Relaxed structures from a DFT study of randomly placed Mg atoms on Ru sites in RuAl (Pm-3m); 6.1 per 100 lattice sites, or 12% of the Ru sites

They can include metastable forms, forms that only their symmetry keeps from distorting, and reference structures, such as a clean host or a free molecule. Many lattices were held, and may come from another functional. Learned potentials proposed many of the starting structures, and made any amorphous part.

A periodic cell (106 Al, 13 Mg and 93 Ru atoms), relaxed in PBEsol with the lattice free:
212
Lattice="0.006 -12.0466 6.0172 2.9996 -6.0221 -12.0291 14.9746 3.0027 3.0056" pbc="T T T"
Al 4.566 -7.499 -10.396
Ru 2.938 -9.082 -9.02
Ru 6.002 -9.047 -8.987
Ru 2.929 -6.073 -9.021
Ru 9.07 -6.074 -9.036
Ru 12.009 -6.05 -9.035
Ru 6.016 -6.023 -8.886
Al 4.322 -4.537 -7.682
Al 7.688 -4.512 -7.674
Al 4.372 -7.632 -7.596
Al 7.616 -7.639 -7.618
Al 13.523 -7.527 -7.552
Al 4.512 -13.352 -7.487
Al 4.495 -10.529 -7.467
Al 7.523 -10.515 -7.494
Al 10.534 -10.524 -7.504
Al 10.525 -7.552 -7.533
Al 10.512 -4.539 -7.527
Al 13.416 -4.649 -7.441
Al 16.408 -4.555 -7.312
Ru 3.098 -15.088 -6.092
Mg 5.98 -6.138 -6.056
Mg 5.929 -3.039 -6.059
Mg 5.968 -15.107 -6.034
Ru 2.983 -12.038 -5.993
Ru 6.006 -12.037 -5.969
Ru 12.02 -11.996 -6.021
Ru 14.951 -9.076 -5.976
Ru 17.91 -9.072 -5.99
Ru 2.969 -9.034 -6
Ru 9.022 -9.029 -6.025
Ru 12.052 -9.003 -6.045
Ru 5.982 -8.924 -6.028
Ru 8.946 -6.053 -6.043
Ru 11.984 -6.096 -6.013
Ru 14.952 -6.054 -5.971
Ru 3.049 -6.024 -6.015
Ru 12.018 -3.074 -6.014
Ru 3.106 -2.997 -6.04
Ru 14.915 -2.99 -6.03
Ru 9.031 -12.02 -5.923
Ru 8.896 -3.019 -5.946
Al 10.6 -1.519 -4.679
Al 10.591 -13.626 -4.596
Al 13.415 -13.454 -4.57
Al 7.439 -10.437 -4.606
Al 10.608 -10.427 -4.605
Al 10.536 -4.63 -4.603
Al 1.518 -4.508 -4.557
Al 4.451 -13.452 -4.456
Al 7.498 -13.547 -4.503
Al 4.483 -10.515 -4.51
Al 13.478 -10.545 -4.46
Al 10.484 -7.56 -4.498
Al 13.491 -7.536 -4.479
Al 16.433 -7.55 -4.458
Al 7.614 -4.662 -4.461
Al 13.471 -4.541 -4.486
Al 16.432 -4.522 -4.472
Al 13.448 -1.477 -4.488
Al 16.471 -1.493 -4.511
Al 4.426 -16.698 -4.437
Al 7.563 -16.652 -4.41
Al 16.392 -10.478 -4.375
Al 4.392 -7.621 -4.441
Al 7.617 -7.622 -4.421
Al 4.347 -4.536 -4.388
Ru 3.03 -15.04 -3.076
Ru 6.014 -6.013 -3.141
Ru 6.139 -2.99 -3.15
Ru 6.011 -15.075 -3.008
Ru 12.08 -15.08 -3.008
Mg 14.923 -15.096 -2.975
Ru 9.048 -14.98 -3.034
Ru 14.989 -12.128 -2.993
Ru 2.947 -12.01 -3.019
Ru 6.09 -12.049 -3.036
Mg 9.075 -11.958 -3.004
Ru 11.905 -12.049 -3.007
Ru 9.023 -9.145 -2.982
Ru 6.018 -9.044 -3.033
Ru 12.004 -9.026 -3.002
Ru 14.944 -9.024 -2.951
Ru 9.034 -6.018 -2.971
Ru 11.975 -6.039 -3.022
Ru 14.965 -6.019 -2.982
Ru 3.028 -2.997 -2.99
Mg 9.021 -3.037 -2.971
Ru 11.894 -3.022 -3.034
Ru 14.963 -2.998 -3.023
Ru 2.977 -9.022 -2.925
Ru 2.994 -6.05 -2.928
Al 1.447 -10.54 -1.667
Al 4.65 -7.515 -1.67
Al 1.456 -4.48 -1.729
Al 4.435 -13.462 -1.637
Al 4.562 -10.609 -1.627
Al 1.323 -7.509 -1.641
Al 4.621 -4.42 -1.638
Al 1.557 -1.47 -1.57
Al 7.507 -13.549 -1.535
Al 13.472 -10.569 -1.509
Al 16.463 -10.556 -1.51
Al 7.484 -7.532 -1.515
Al 10.505 -7.55 -1.492
Al 13.465 -7.509 -1.508
Al 16.457 -7.521 -1.5
Al 7.403 -4.626 -1.453
Al 13.461 -4.513 -1.537
Al 16.462 -4.508 -1.509
Al 4.506 -1.533 -1.48
Al 13.439 -1.501 -1.548
Al 10.571 -13.681 -1.445
Al 13.394 -13.462 -1.433
Al 16.535 -13.5 -1.44
Al 7.39 -10.452 -1.436
Al 10.598 -10.414 -1.411
Al 10.578 -4.611 -1.444
Al 7.333 -1.537 -1.351
Al 10.644 -1.533 -1.356
Ru 5.939 -12.089 -0.054
Ru 9.015 -12.048 -0.081
Mg 3.011 -5.885 -0.076
Ru 8.987 -3.04 -0.104
Ru 14.941 -2.991 -0.067
Ru 8.996 -0.055 -0.077
Ru 14.974 -12.061 0.002
Ru 2.93 -12.009 -0.034
Ru 11.947 -12.029 -0.026
Mg 3.016 -9.054 -0.024
Ru 14.933 -9.07 0.037
Ru 8.967 -9.02 -0.008
Ru 12.044 -8.982 0.023
Ru 5.888 -6.036 0.003
Ru 9.004 -6.018 -0.029
Ru 11.989 -6.028 0.017
Ru 14.932 -6.03 -0.018
Ru 2.896 -3.105 0.002
Ru 5.948 -3.062 0.01
Ru 11.991 -3.075 0.009
Ru 11.979 -0.008 0.037
Ru 14.968 0.025 -0.046
Ru 5.828 -8.997 0.072
Ru 2.961 -0.016 0.073
Ru 5.96 -0.023 0.054
Al 7.474 -10.537 1.286
Al 13.478 1.51 1.321
Al 7.457 -13.414 1.358
Al 13.395 -10.65 1.445
Al 16.548 -10.643 1.41
Al 10.536 -10.424 1.413
Al 7.547 -7.458 1.415
Al 13.431 -1.577 1.401
Al 10.399 1.407 1.421
Al 4.514 -10.71 1.517
Al 10.468 -7.53 1.519
Al 13.441 -7.44 1.478
Al 7.523 -4.532 1.464
Al 10.48 -4.53 1.505
Al 13.509 -4.507 1.52
Al 4.485 -1.545 1.534
Al 7.525 -1.543 1.47
Al 10.477 -1.53 1.487
Al 7.514 1.497 1.507
Al 1.616 -13.622 1.555
Al 4.459 -13.48 1.586
Al 1.628 -10.617 1.633
Al 1.456 -7.398 1.593
Al 4.549 -7.417 1.627
Al 4.561 -4.445 1.616
Al 1.496 -4.513 1.717
Ru 6.164 -12.001 3.004
Mg 9.017 -11.961 3.048
Ru 11.845 -12.043 2.995
Ru 14.981 -11.974 3.008
Ru 8.879 -9.123 3.009
Mg 14.967 -9.067 3.017
Ru 12.028 -9.042 2.987
Ru 3.025 -6.023 3.001
Ru 6.066 -6.033 3.028
Ru 8.99 -6.035 3.001
Ru 12.01 -6.01 3.001
Ru 6.077 -3.034 2.991
Ru 9.014 -3.024 2.996
Ru 11.988 -2.982 2.972
Ru 15.07 -2.91 3.004
Mg 14.962 -0.019 3.033
Ru 12.073 0.065 3.001
Ru 14.861 2.857 3.018
Ru 3.036 -12.039 3.051
Mg 6.03 -9.062 3.061
Ru 3.046 -9.022 3.079
Ru 15.112 -6.079 3.12
Al 13.424 -4.43 4.413
Al 1.454 -10.764 4.549
Al 13.352 -10.623 4.542
Al 10.482 -7.514 4.488
Al 13.306 -7.513 4.518
Al 10.513 -4.521 4.475
Al 4.52 -10.745 4.557
Al 10.574 -10.44 4.596
Al 7.575 -7.449 4.61
Al 4.527 -7.321 4.565
Al 13.365 -1.591 4.592
Al 7.465 -10.54 4.751
Ru 14.945 -9.009 5.92
Ru 5.878 -9.013 5.977
Ru 9.015 -9.041 5.999
Ru 12.034 -5.979 6.047
Ru 11.97 -8.985 6.087
Mg 14.975 -6 6.05
Al 13.487 -7.546 7.548

A periodic cell (106 Al, 13 Mg and 93 Ru atoms), relaxed in PBEsol with the lattice free:
212
Lattice="-3.016 6.0102 -11.9839 3.0129 -12.0266 -5.9944 -15.0649 -3.0048 -0.0037" pbc="T T T"
Ru -0.055 -6.017 -17.821
Al -7.381 -7.403 -16.56
Al -4.489 -7.499 -16.469
Al -13.516 -7.364 -16.549
Al -10.691 -7.387 -16.53
Al -7.656 -4.652 -16.545
Al -4.34 -4.677 -16.493
Al -1.61 -4.388 -16.546
Mg -9.048 -8.955 -14.976
Ru -9.037 -6.067 -15.024
Ru -15.116 -6.01 -15.006
Ru -2.893 -6.028 -14.953
Mg 0 -5.973 -14.976
Ru -6.012 -5.876 -15.007
Ru -12.073 -5.837 -15.005
Mg -12.057 -3.03 -15.021
Ru -3.103 -3.002 -14.966
Ru -15.05 -2.946 -15.015
Ru -8.965 -2.948 -15.004
Ru -12.147 -8.963 -14.855
Mg -6.002 -3.033 -14.916
Al -13.559 -10.721 -13.505
Al -4.481 -7.474 -13.48
Al -10.613 -7.277 -13.507
Al -13.579 -7.249 -13.491
Al -1.535 -1.502 -13.462
Al -4.503 1.475 -13.46
Al -1.549 -7.613 -13.405
Al -7.439 -7.384 -13.428
Al -7.6 -4.591 -13.374
Al -4.397 -4.612 -13.376
Al -13.691 -4.531 -13.408
Al -10.43 -4.545 -13.412
Al -1.585 -4.411 -13.393
Al -16.646 -1.588 -13.39
Al -13.663 -1.635 -13.389
Al -10.441 -1.623 -13.389
Al -4.435 -1.432 -13.364
Al -7.425 1.552 -13.409
Al -7.53 -1.513 -13.284
Ru -9.166 -8.99 -12.157
Ru -6.026 -8.976 -12.056
Ru 0.101 -6.008 -12.098
Ru -15.038 0.004 -12.086
Mg -12.111 -8.962 -12.039
Ru -3.004 -9.043 -11.977
Ru 0.023 -9.034 -12.004
Ru -15.109 -6.003 -11.958
Ru -15.106 -3.016 -11.957
Ru -12.051 -2.985 -12.005
Ru -9.012 -3.02 -11.953
Ru -5.989 -3.042 -12.008
Ru -9.08 0.041 -12.039
Ru -8.977 3.015 -11.978
Ru -5.993 2.964 -11.953
Ru -3.02 2.977 -11.971
Ru -9.042 -6.05 -11.946
Ru -2.954 -6.056 -11.949
Ru -12.064 -5.957 -11.947
Ru -5.986 -5.994 -11.95
Ru -3.04 -2.992 -11.931
Mg -12.051 0.006 -11.936
Ru -6.022 -0.013 -11.945
Ru -3.026 -0.008 -11.906
Ru -15.132 3.006 -11.897
Ru -12.059 2.949 -11.779
Al -7.6 -10.327 -10.688
Al -4.535 -10.395 -10.624
Al -10.567 -10.5 -10.532
Al -4.515 -7.552 -10.488
Al -1.451 -7.56 -10.509
Al -7.536 -7.534 -10.501
Al -13.599 -4.49 -10.456
Al -10.513 -4.496 -10.45
Al -7.528 -4.506 -10.468
Al -4.497 -4.528 -10.457
Al -1.501 -4.527 -10.493
Al -16.565 -1.496 -10.485
Al -1.517 -1.51 -10.463
Al -16.552 1.396 -10.53
Al -4.546 1.482 -10.453
Al -10.325 1.55 -10.455
Al -4.592 4.401 -10.519
Al -13.602 -10.622 -10.447
Al -10.502 -7.461 -10.431
Al -13.634 -7.391 -10.444
Al -13.657 -1.585 -10.425
Al -10.438 -1.587 -10.414
Al -7.505 -1.531 -10.441
Al -4.556 -1.524 -10.432
Al -13.786 1.522 -10.436
Al -7.501 1.506 -10.442
Ru -12.067 -9 -9.105
Ru 0.049 -5.997 -9.072
Ru -12.038 0.086 -9.14
Mg -9.112 -12.074 -8.976
Ru -11.981 -12.048 -9.013
Mg -6.134 -12.047 -9.017
Ru -9.058 -9.084 -9.011
Ru -6.052 -9.099 -9.016
Ru 0.014 -9.054 -8.994
Ru -2.982 -6.09 -9.038
Ru -12.062 -5.997 -9.01
Ru -9.049 -6.046 -8.992
Ru -6.043 -6.023 -9.014
Ru -15.102 -3.02 -8.956
Ru -12.06 -2.977 -9.015
Ru -3.005 -3.025 -8.984
Ru -0.036 -2.991 -8.968
Ru -15.079 -0.02 -9.003
Ru -9.041 0.016 -8.99
Ru -3 0.013 -9.006
Ru -3.048 3.007 -9.001
Ru -9.041 3.073 -8.957
Ru -2.993 -9.158 -8.929
Ru -9.016 -3.019 -8.94
Ru -6.014 -3.034 -8.863
Ru -6.027 -0.015 -8.945
Ru -6.027 2.992 -8.949
Al -4.603 -7.47 -7.6
Al -1.389 -7.44 -7.646
Al -7.613 -4.624 -7.574
Al -4.397 -4.646 -7.601
Al -4.43 -1.427 -7.557
Al -1.261 -10.564 -7.515
Al -13.548 -10.514 -7.547
Al 1.526 -10.533 -7.493
Al -10.685 -10.409 -7.464
Al -4.633 -10.436 -7.452
Al -13.555 -7.498 -7.535
Al -10.574 -7.509 -7.503
Al -7.546 -7.509 -7.502
Al -1.489 -4.566 -7.547
Al -13.571 -4.514 -7.531
Al -10.579 -4.541 -7.525
Al -13.549 -1.498 -7.522
Al -10.577 -1.469 -7.519
Al -1.534 -1.512 -7.506
Al -7.592 -1.407 -7.528
Al -13.566 1.314 -7.503
Al -7.531 1.478 -7.465
Al -4.527 1.472 -7.461
Al -1.533 1.501 -7.504
Al -10.676 -13.628 -7.385
Al -7.536 -10.328 -7.369
Al -10.485 1.42 -7.436
Ru -9.064 -11.973 -6.157
Ru -2.984 -11.919 -6.162
Ru -6.038 -12.067 -6.14
Mg -2.915 -8.999 -6.057
Ru 0.014 -6.001 -6.065
Ru -2.989 -3.063 -6.059
Ru -15.115 -3.022 -6.058
Ru -12.1 -3.038 -6.059
Ru -9.023 -3.03 -6.084
Ru 0.054 -12.071 -6.009
Ru -12.108 -12.018 -6.032
Ru -12.1 -8.981 -6.005
Ru -5.959 -8.958 -5.962
Ru -0.079 -8.965 -6.002
Ru -2.977 -6.135 -6.028
Ru -12.105 -5.981 -5.952
Ru -9.068 -6.011 -5.976
Mg -5.965 -3.077 -6.049
Ru -0.011 -3.013 -6.026
Ru -15.064 -0.016 -5.976
Ru -2.989 -0.027 -6.001
Ru -9.064 -9.018 -5.937
Ru -6.027 -5.866 -5.939
Ru -12.061 -0.011 -5.918
Ru -9.054 -0.009 -5.876
Ru -6.014 -0.105 -5.85
Al -10.593 -1.688 -4.683
Al -10.675 -10.568 -4.611
Al -7.442 -10.583 -4.603
Al -13.652 -7.567 -4.585
Al -10.588 -7.493 -4.648
Al -7.528 -7.474 -4.633
Al -4.582 -7.398 -4.573
Al -13.666 -4.432 -4.587
Al -10.518 -4.433 -4.574
Al -13.649 -1.612 -4.599
Al -7.629 -1.63 -4.594
Al -4.405 1.546 -4.571
Al 1.477 -7.497 -4.514
Al -1.344 -7.349 -4.474
Al -4.27 -4.563 -4.498
Al -7.751 -4.501 -4.469
Al -1.47 -4.538 -4.505
Al -4.281 -1.567 -4.522
Al -1.471 -1.547 -4.507
Al -1.5 1.481 -4.495
Ru -6.006 -3.007 -3.099
Ru -3.04 -6.149 -2.953
Mg -12.099 -5.985 -2.988
Ru 0.035 -5.986 -2.964
Ru -2.968 -3.059 -2.993
Ru -15.06 -3.021 -3.002
Ru -12.08 -2.99 -3.001
Ru 0.071 -3.017 -2.988
Ru -9.067 -2.912 -2.962
Mg -5.953 -0.042 -3.022
Ru -2.975 -0.05 -3.011
Ru -9.078 -6.086 -2.857
Mg -6.048 -5.948 -2.949
Al -10.569 -4.335 -1.456
Al -7.546 -4.318 -1.472
Al -1.467 -1.538 -1.488
Al -13.672 -4.415 -1.393
Al -7.504 -1.646 -1.357
Al -4.383 -1.599 -1.438
Al -10.603 -1.678 -1.311

A periodic cell (106 Al, 13 Mg and 93 Ru atoms), relaxed in PBEsol with the lattice free:
212
Lattice="0.0023 -6.0178 12 -9.031 9.0272 5.9986 -12.0368 -9.0221 -2.9999" pbc="T T T"
Al -13.3 -7.47 -1.55
Al -10.592 -7.438 -1.435
Al -7.601 -4.593 -1.261
Ru -15.042 -6.106 -0.094
Ru -9.097 -2.99 -0.095
Ru -12.073 -9.03 0.014
Ru -9.091 -6.062 0.014
Ru -6.028 -3.01 -0.028
Ru -12.082 -6.005 0.057
Al -7.705 -1.494 1.327
Al -4.521 -1.475 1.3
Al -1.278 -1.453 1.335
Al -7.654 -4.583 1.415
Al -10.548 -7.519 1.518
Al -16.543 -4.526 1.474
Al -13.558 -4.485 1.511
Al -10.543 -4.492 1.514
Al -13.581 -1.512 1.506
Al -10.556 -1.459 1.527
Al -13.449 -7.414 1.618
Ru -11.997 -8.984 3.029
Ru -9.043 -9.048 2.967
Ru -15.028 -5.967 3.027
Ru -12.024 -5.959 3.042
Ru -9.048 -6.01 2.993
Ru -17.993 -3.001 3.045
Ru -15.063 -3.008 3.013
Ru -12.06 -2.986 3.015
Ru -8.993 -2.966 2.965
Mg -6.093 -3.049 2.985
Mg -2.882 -3.009 2.975
Mg -18.042 -0.019 3.007
Ru -15.201 0.035 3.035
Ru -12.065 -0.014 3.031
Ru -8.935 -0.016 3.034
Mg -6.134 0.044 3.017
Mg -2.935 0.078 3.002
Ru -6.056 2.936 3.011
Ru -9.03 2.993 3.03
Ru -6.046 -5.86 3.062
Al -7.62 -7.57 4.427
Al -13.543 -10.506 4.48
Al -10.503 -10.532 4.472
Al -13.55 -7.51 4.481
Al -10.515 -7.493 4.479
Al -16.527 -4.519 4.541
Al -13.555 -4.473 4.506
Al -10.55 -4.47 4.492
Al -7.763 -4.512 4.51
Al -13.567 -1.504 4.528
Al -10.54 -1.503 4.51
Al -10.535 1.475 4.5
Al -10.529 4.488 4.501
Al -7.512 4.492 4.506
Al -4.37 -4.592 4.568
Al -19.627 -1.619 4.581
Al -16.47 -1.594 4.631
Al -13.47 1.387 4.6
Al -7.619 1.59 4.609
Al -4.517 1.689 4.64
Al -7.704 -1.531 4.687
Al -4.533 -1.507 4.714
Al -1.317 -1.492 4.673
Al -16.592 1.474 4.708
Al -13.375 4.504 4.651
Ru -12.043 -12.074 5.94
Ru -12.008 -8.981 5.939
Ru -6.036 -3.131 5.894
Ru -2.984 -3.005 5.908
Ru -6.046 0.023 5.92
Ru -2.995 0.034 5.901
Ru -15.04 -9.014 5.959
Ru -9.031 -9.015 6.022
Ru -15.037 -6.026 6
Ru -12.089 -5.985 5.966
Ru -9.059 -6.012 5.996
Mg -6.017 -5.997 5.999
Ru -18.046 -3.027 6.017
Ru -12.063 -3.009 6.011
Ru -9.095 -3.036 6.045
Ru -18.112 -0.046 5.962
Ru -15.046 -0.004 6.037
Ru -12.018 -0.041 6.045
Ru -9.069 0.015 6.048
Ru -15.027 2.985 5.964
Ru -11.992 2.957 5.992
Ru -9.027 3.006 6.009
Ru -6.025 3.048 6.041
Ru -9.006 5.981 5.98
Ru -15.019 -3.042 6.057
Ru -12.004 6.027 6.135
Al -10.587 -10.576 7.352
Al -13.427 -10.415 7.385
Al -7.634 -7.468 7.393
Al -10.634 -7.442 7.408
Al -1.573 -4.45 7.445
Al -13.527 4.355 7.377
Al -10.429 4.417 7.425
Al -16.564 -7.558 7.458
Al -13.539 -7.553 7.485
Al -16.562 -4.555 7.495
Al -13.545 -4.534 7.529
Al -10.579 -4.525 7.525
Al -19.581 -1.537 7.508
Al -16.544 -1.486 7.49
Al -13.548 -1.499 7.533
Al -10.55 -1.528 7.528
Al -7.519 -1.531 7.473
Al -4.512 -1.509 7.474
Al -16.58 1.515 7.508
Al -13.524 1.504 7.509
Al -10.529 1.514 7.527
Al -7.519 1.532 7.481
Al -4.505 1.505 7.479
Al -7.516 4.531 7.516
Al -4.372 -7.405 7.634
Al -7.617 -4.478 7.561
Al -4.403 -4.428 7.572
Ru -6.048 -6.088 8.948
Ru -6.028 -3.032 8.947
Ru -6.047 0.02 8.93
Ru -12.014 -11.969 8.963
Ru -8.894 -11.948 9.002
Ru -15.055 -9.114 8.973
Mg -9.11 -9.062 9.024
Ru -11.955 -9.029 8.992
Ru -18.048 -6.053 8.995
Ru -15.092 -6.088 8.954
Ru -9.019 -6.124 8.977
Ru -12.063 -6.04 8.981
Ru -21.033 -3.038 9.038
Ru -18.007 -2.993 8.96
Ru -15.087 -3.04 8.982
Ru -9.03 -3.022 8.979
Ru -8.99 0.024 8.955
Ru -15.08 0.061 8.998
Ru -8.967 3.03 8.993
Ru -6.011 2.996 9.003
Ru -12.002 3.089 8.998
Ru -9.115 5.997 9.024
Mg -6.003 -8.923 9.107
Ru -2.901 -5.993 9.062
Ru -12.068 -3.012 9.092
Ru -2.978 -2.978 9.072
Ru -12.019 -0.004 9.065
Al -13.705 -1.48 10.343
Al -10.39 -1.491 10.325
Al -4.605 -1.432 10.343
Al -13.554 1.571 10.291
Al -13.653 -4.65 10.381
Al -10.466 -4.611 10.363
Al -4.588 -4.556 10.427
Al -19.431 -4.441 10.407
Al -10.407 1.6 10.404
Al -16.567 -7.567 10.491
Al -13.555 -7.545 10.484
Al -16.555 -4.554 10.473
Al -7.558 -4.485 10.492
Al -1.45 -4.474 10.51
Al -16.536 -1.475 10.477
Al -7.553 -1.499 10.461
Al -7.518 1.484 10.505
Al -7.507 4.505 10.521
Al -10.632 -10.611 10.608
Al -13.433 -10.436 10.573
Al -10.645 -7.421 10.574
Al -4.384 -7.386 10.618
Al -10.402 4.408 10.606
Al -7.552 -7.337 10.657
Ru -18.018 -3.008 11.941
Ru -6.02 -2.964 11.929
Ru -5.996 -0.05 11.95
Mg -12.021 0.063 11.9
Ru -15.034 -9.068 11.963
Ru -15.079 -6.048 11.974
Ru -12.067 -5.955 12.002
Ru -9.095 -5.948 12.003
Mg -12.019 -3.111 11.953
Ru -14.885 -3.009 12.025
Ru -9.194 -2.98 11.98
Mg -2.994 -2.901 11.961
Ru -9.126 -0.008 11.989
Ru -12.027 2.931 12.013
Ru -12.027 -8.988 12.053
Ru -18.169 -6.054 12.063
Ru -6.02 -5.966 12.08
Ru -2.938 -5.878 12.136
Ru -14.944 0.106 12.089
Ru -8.981 2.971 12.113
Al -16.555 -4.521 13.302
Al -16.552 -1.554 13.26
Al -16.482 -7.625 13.405
Al -7.636 -4.379 13.388
Al -4.638 -4.368 13.407
Al -7.443 1.359 13.402
Al -13.598 -4.74 13.533
Al -19.495 -4.277 13.485
Al -13.538 -1.462 13.518
Al -7.557 -1.517 13.471
Al -10.525 1.488 13.543
Al -10.479 -4.598 13.633
Al -4.617 -1.472 13.58
Al -10.441 -1.509 13.657
Ru -20.886 -5.976 14.877
Ru -12.157 -3.026 14.918
Ru -12.085 -0.012 15.017
Ru -9.033 0.041 15.002
Ru -6.038 -0.021 15.001
Mg -8.928 3.011 15.002
Mg -15.082 -3.091 15.063
Al -7.486 1.279 16.531
Al -10.574 1.445 16.586
